## dissociation of gaseous B(NH2) into B and NH2
r2SCAN-D4//ωB97X-D3(BJ) results
remark: not checked against measurements
D_0: 5.43 eV

## Al–Ga co-doped polar o-phase ZrO2 (Pca2_1) with Al on 3.12% and Ga on 3.12% of cation sites, compensated by vacancies on 1.56% of O sites, stress-free, one quasi-random Zr30AlGaO63 cell
r2SCAN+rVV10 results
remark: not checked against measurements
calculated E_gap (counting any defect levels): 4.02 eV

## otherwise H-passivated 4H-SiC(000-1) surface with bilayer-high steps, reaction BH3(g) → BH2* + H* (dissociative adsorption; BH2 goes to the C atom and H to the Si atom) at an atom of a step's edge and a top atom bonded to it (bare Si and bare C), 2.62 nm² cell
transition-state theory on r2SCAN+rVV10 results
remark: this method missed its lab check on barriers
log10(k/s⁻¹) from the adsorbed state at 1100 °C: 12.3
log10(k/s⁻¹) from the adsorbed state at 1350 °C: 12.3
log10(k/s⁻¹) from the adsorbed state at 1600 °C: 12.3

## pristine Ru(0001), reaction [C4H7O]* + HfCp(NMe2)3 → NMe2* + [C4H7O]Hf(C5H5)(NMe2)2* (HfCp(NMe2)3 = (cyclopentadienyl)tris(dimethylamido)hafnium) at a full inhibitor layer of butanal (bound by butanal → C4H7O* + ½ H2; 3.8 per nm²), less one molecule per cell,, 1.57 nm² cell, gas at 10 Pa
transition-state theory on rev-vdW-DF2//r2SCAN+rVV10 results
remark: not checked against measurements; from a constrained structure, not a true saddle; the product can fall back, so it assumes a further step that takes 1 s; with estimated vibrations
log10(r_net / s⁻¹) per site at 150 °C, competing reactions neglected: -9.3
log10(r_net / s⁻¹) per site at 250 °C, competing reactions neglected: -9.0
log10(r_net / s⁻¹) per site at 350 °C, competing reactions neglected: -10.4

## rupture of the Si–Cl bond in Si(OH)3-Cl on reaction with F⁻ in aqueous medium, 3 further explicit waters, etchant at 1 mol/L, associative path
ωB97M-V/SMD//B3LYP-D4 results
remark: this method missed its lab check
electronic energy of the pre-reaction complex with respect to the separated reactants: -66.7 kJ/mol
electronic energy of the first transition state (Si-F bond formation) relative to the separated reactants: -51.7 kJ/mol
electronic energy of the adduct intermediate relative to the separated reactants: -86.8 kJ/mol
relative electronic energy of TS2 (Si-Cl scission, separated reactants as zero): -85.0 kJ/mol
E_elec(PC) rel. to isolated reactants: -144.9 kJ/mol

## gas-phase dissociative electron attachment e⁻ + AlH3(NCMe) → AlH3⁻ + MeCN, NCMe: acetonitrile
ωB97M-V//ωB97X-D3(BJ) results
remark: not checked against measurements
thermochemical threshold at 0 K: 0.60 eV

## polar orthorhombic Hf0.5Zr0.5O2 (space group Pca2₁), (111) film at +3% biaxial strain, one quasi-random Hf16Zr16O64 cell
r2SCAN+rVV10 results
remark: not checked against measurements
lattice constant a: 5.324 angstrom
cell parameter b: 5.105 angstrom
cell length c: 5.112 angstrom

## beta-silicon nitride (P6_3/m, hexagonal), C(N)-C(N) complex, charge 0, on the N site with 3 Si at 1.73 Å, atom: Si with 3 N at 1.72 to 1.74 Å and 1 C at 1.88 Å, 1.9 Å from the defect
HSE06 ΔSCF on r2SCAN geometries results
remark: such values missed their lab check; the frozen core may make Si's shifts 10 to 20% too large
ΔEB(Si 2p) relative to the perfect crystal: -0.41 eV